Computed values

crystal; symmetry; case; method; computed maximum bandgap in the neighbourhood of the Fermi energy [eV]; computed energy of the lowest unoccupied state relative to the highest occupied state [eV]
BiSb3Se6; -; neutral Se vacancy (site 1 of 6) in a sheet, 20-atom cell; HSE03; 0.518; 0.518
CdBe3S3Se; P3m1; -; r²SCAN; 2.582; 2.582